First-principles data

La2PdIn2(010) (C2/m, #12), 8.0 Å film by PBEsol → surface formation energy 0.95 J m⁻²
BaMg2Sn2 (P4/nmm), (100) surface, 7.3 Å film by HSE06 (remark: doubtful: it includes the strain energy of another functional's geometry) → surface formation energy 0.73 J m⁻²
TbAgTe2(100) (P-42_1m, #113), 3.5 Å film by PBEsol+SOC (remark: not the ground state) → surface formation energy 0.57 J m⁻²
LaCoIrGe2(100) (I-4m2, #119), 6.1 Å film by PBEsol → surface formation energy 1.67 J m⁻²
CaRhSi(100) (P4/nmm, #129), 4.1 Å film by PET-OMAD-S (machine-learned potential) → surface formation energy 1.22 J m⁻²
Co5Ni (P-62m), (10-10) surface, 11.1 Å film by r2SCAN+rVV10 → surface formation energy 2.89 J m⁻²
LuCu2Si2(100) (I4/mmm, #139), 7.7 Å film by r2SCAN-L (remark: doubtful: it includes the strain energy of another functional's geometry) → surface formation energy 1.68 J m⁻²
TiCo6Al5(010) (Cmmm, #65), 18.1 Å film by BLYP (remark: doubtful: it includes the strain energy of another functional's geometry) → surface formation energy 1.22 J m⁻²
Ga2BAs3 (I-4m2), (100) surface, 7.5 Å film by r2SCAN+D3(BJ) → surface formation energy 0.90 J m⁻²
Pd7Ni5(100) (C2/m, #12), 5.4 Å film by SOGGA (remark: doubtful: it includes the strain energy of another functional's geometry) → surface formation energy 2.06 J m⁻²
Eu (P63/mmc), (0001) surface, 12.2 Å film by SevenNet-l3i5 (machine-learned potential) → surface formation energy 0.22 J m⁻²
LaPTe (Pnma), (010) surface, 6.0 Å film by optPBE-vdW (remark: doubtful: it includes the strain energy of another functional's geometry) → surface formation energy 0.98 J m⁻²